Calculated properties

At the r2SCAN-D4/SMD//B3LYP-D4 level, the aqueous cleavage of the B-O bond of B(OH)2-OSi(OH)3 (a cluster model of borosilicate glass) by HF with H3PO4 (3 further explicit waters, etchant at 1 mol/L, its parts already together, associative path) (remark: this method missed its lab check) shows a relative free energy of the product complex (PC) at 25 °C, with the sum of the isolated reactants set to zero of 8.7 kJ mol⁻¹.

According to ωB97M-V/C-PCM//B3LYP-D4, Si–O bond cleavage in Si(OH)$_{3}$-OGe(OH)$_{3}$ (a cluster model of SiGe oxide) by aqueous HF$_{2}$⁻ (3 further explicit waters, etchant at 1 mol/L, associative path) (remark: this method missed its lab check) has a relative free energy of the product complex (PC) at 25 °C, with the sum of the isolated reactants set to zero of -8.3 kJ mol⁻¹.